Computed values

Na-doped (10^18.5 cm⁻³) SnS alloyed with 10% SnSe and grown at 300 °C with an anion share of 0.85; HSE (33% exact exchange) defect energies in mass action; log10 of the holes per cm³: 18.51; log10 of the compensating charge per cm³: 12.23; log10 of the solubility per cm³: 19.04; supersaturation: -0.124 eV
SnSe, doped with 10^19.7 cm⁻³ Na, grown at 550 °C with anion share 1; our DFT code (r²SCAN); log10 of the holes per cm³: 20.16; log10 of the compensating charge per cm³: 14.73; log10 of the solubility per cm³: 20.46; supersaturation: -0.216 eV
GaAs, doped with 10^19.12 cm⁻³ Be, grown at 1000 °C with anion share 0.3; VASP (PBEsol with hybrid band edges); log10 of the holes per cm³: 19.12; log10 of the compensating charge per cm³: 15.37; log10 of the solubility per cm³: 20.08; supersaturation: -0.486 eV
WS2, doped with 10^20.7 cm⁻³ Nb, grown at 1100 °C with anion share 0.7; VASP (PBEsol); log10 of the holes per cm³: 20.70; log10 of the solubility per cm³: 20.87; supersaturation: -0.139 eV
4H-SiC crystal grown in hydrogen (10^−1 bar, 2200 °C, anion share 1) with Al incorporated at 10^20.4 cm⁻³; our DFT code (r²SCAN) (remark: hydrogen from H2 or its compound with the anion, whichever gives it the lower chemical potential); log10 of the holes per cm³: 20.40; acceptor level: 0.160 eV; log10 of the compensating charge per cm³: 16.39; supersaturation: -0.253 eV
germanium (dopant: gallium, concentration: 10^19.75 atoms/cm³, growth temperature: 900 °C); our DFT code (r²SCAN); log10 of the holes per cm³: 19.75; acceptor level: 0.00847 eV; supersaturation: -0.816 eV
CuI grown at 150 °C (anion share 0.7) with Li at a doping level of 10^15 cm⁻³; VASP (PBEsol with hybrid band edges); log10 of the holes per cm³: 18.32; acceptor level: 0.150 eV; log10 of the compensating charge per cm³: 15.66; supersaturation: -0.507 eV
BAs with 25% BP, doped with 10^17.44 cm⁻³ Si, grown at 900 °C with anion share 0; our DFT code (r²SCAN); log10 of the holes per cm³: 17.35; acceptor level: 0.0530 eV; supersaturation: -0.602 eV
GaSb grown at 630 °C (anion share 0.7) with Be at a doping level of 10^18.4 cm⁻³; our DFT code (r²SCAN); log10 of the holes per cm³: 18.44; acceptor level: 0.00997 eV; log10 of the compensating charge per cm³: 12.81; supersaturation: -0.758 eV
4H-SiC crystal grown in hydrogen (10^−1 bar, 2000 °C, anion share 0.5) with Al incorporated at 10^20 cm⁻³ and then heat-treated at 1200 °C; HSE06 defect energies in mass action (remark: hydrogen from H2 or its compound with the anion, whichever gives it the lower chemical potential); log10 of the holes per cm³: 18.91; supersaturation: 0.00435 eV
ZnTe grown at 900 °C (anion share 0.25) with As at a doping level of 10^18.3 cm⁻³; VASP (PBEsol); log10 of the holes per cm³: 18.42; log10 of the compensating charge per cm³: 13.58; supersaturation: -0.941 eV
GaAs, doped with 10^20.7 cm⁻³ Cd, grown at 1000 °C with anion share 0.82; VASP (PBEsol with hybrid band edges); log10 of the holes per cm³: 20.21; acceptor level: 0.0272 eV; supersaturation: 0.381 eV